Computed values

Q: What does r2SCAN+rVV10 give for rhombohedral Cu₂ZnMn₃O₈ in R-3m, #166?
A: The net magnetization is 0.64 μ_B/atom.

Task: estimate the r²SCAN result for orthorhombic Ag₃SbS₄ in Pmn2₁, #31.
Answer: net magnetization 0.00 μ_B/atom

Q: What does r2SCAN+U give for MnWF6 in R-3?
A: The net magnetization is 0.38 μ_B/atom.

Q: What does r²SCAN give for TaMn6Ir6 in Cmmm?
A: The net magnetization is 0.02 μ_B/atom.

Task: estimate the r²SCAN result for γ-Nb4N3 in I4/mmm.
Answer: net magnetization 0.00 μ_B/atom

Task: estimate the r2SCAN+rVV10 result for tetragonal CuCd₂InSe₄ in I-42m, #121.
Answer: net magnetization 0.00 μ_B/atom

Q: What does PBE give for tetragonal ZrFe₄Co₆Au in P4/mmm, #123?
A: The net magnetization is 1.60 μ_B/atom.

Task: estimate the r²SCAN result for cubic Mg₂Ni₆B in Fm-3m, #225.
Answer: net magnetization 0.06 μ_B/atom

Q: What does r2SCAN+U give for triclinic K₇Mn₇Sb₃O₁₈ in P-1, #2?
A: The net magnetization is 0.00 μ_B/atom.

Q: What does r2SCAN+rVV10 give for TlCu2PtO4 in I4/mmm?
A: The net magnetization is 0.00 μ_B/atom.

Task: estimate the r²SCAN result for orthorhombic Ni(CN)₂ in Fmm2, #42.
Answer: net magnetization 0.00 μ_B/atom

Q: What does r²SCAN give for V2H in I41/amd?
A: The net magnetization is 0.00 μ_B/atom.

Q: What does PBE give for Pb2SiO4 in Cc?
A: The net magnetization is 0.00 μ_B/atom.

Task: estimate the r²SCAN result for triclinic Li₃Sb₅O₁₃ in P1, #1.
Answer: net magnetization 0.00 μ_B/atom

Q: What does r²SCAN give for tetragonal Ba₃HfRe₂O₉ in P4/mmm, #123?
A: The net magnetization is 0.00 μ_B/atom.

Task: estimate the HSE06 result for orthorhombic calcium metaborate in Pbcn, #60.
Answer: net magnetization 0.00 μ_B/atom

Q: What does r²SCAN give for Ho6Ir2Au in P-6 (remark: 4f moments left out)?
A: The net magnetization is 0.00 μ_B/atom.

Q: What does r2SCAN+U give for trigonal GdAlWO₆ in P-31c, #163 (remark: the magnetic order is undecided)?
A: The net magnetization is 0.78 μ_B/atom.

Q: What does PBE give for SrBe2F6 in I4/mcm?
A: The net magnetization is 0.00 μ_B/atom.

Q: What does r2SCAN+U give for Na5Al3Cr2O10 in C2/m?
A: The net magnetization is 0.00 μ_B/atom.

Q: What does r²SCAN give for rhombohedral La₂Pd₂Cu₁₅ in R-3m, #166?
A: The net magnetization is 0.00 μ_B/atom.

Task: estimate the r2SCAN+rVV10 result for rhombohedral CsGa₂₇Ge₂₅Te₂₆ in R3, #146.
Answer: net magnetization 0.00 μ_B/atom

Task: estimate the PBE result for NiAs-type magnesium telluride.
Answer: net magnetization 0.00 μ_B/atom

Task: estimate the r²SCAN result for HfWOs in Cmcm.
Answer: net magnetization 0.00 μ_B/atom